DFT results

| crystal | symmetry | functional | result |
|---|---|---|---|
| CaLaCuZn | F-43m | r2SCAN | DOS at E_F 0.64 per eV per atom |
| PuK₃Si₂O₇ | Cmcm, no. 63 | r2SCAN+U | ΔE_f -2.9 eV per atom |
| MoNb₆ | C2/m, no. 12 | r2SCAN | 4d-projected electron count per Nb site in the occupied bands 4.2; occupied Nb 4d band center relative to the Fermi level -1.74 eV; 4d-projected electron count per Mo site in the occupied bands 5.3; occupied Mo 4d band center relative to the Fermi level -1.92 eV |
| C₁₂H₃₂CaO₁₉ | C2, no. 5 | HSE06 | calculated bandgap 6.5 eV |
| Sn₂In₃AgSe₈ | R3m, no. 160 | r2SCAN+rVV10 | ρλ product along the least favorable axis 83.9 ×10⁻¹⁶ Ω m² |
| ZrMnLi₂S₄ | P2/m, no. 10 | r2SCAN shifted to the HSE06 gap | refractive index at 589 nm nearly normal to the ab plane 2.69; refractive index n_b at 589 nm 3.17; real part of the refractive index at 589 nm with the electric field 9° off the a axis 3.45 |
| Pt₂RhFe | P4/mmm, no. 123 | r2SCAN | calculated bandgap 0.0 eV |
| V₂ZnBaO₇ | P2₁/c, no. 14 | HSE06 | calculated lowest direct bandgap 4.74 eV; calculated band gap including spin-orbit coupling 4.74 eV |